Simulation summary

Be₃ZnKF₉ in P-6c2; r2SCAN; rms displacement along one axis at 298 K (K) 0.158 Å; rms displacement along one axis at 298 K (Zn) 0.101 Å; rms displacement along one axis at 298 K (Be) 0.102 Å; rms displacement along one axis at 298 K (F) 0.135 Å
CeCa₄N₄ in C2/m; r2SCAN; rms displacement along one axis at 298 K (Ca) 0.082 Å; rms displacement along one axis at 298 K (Ce) 0.070 Å; rms displacement along one axis at 298 K (N) 0.093 Å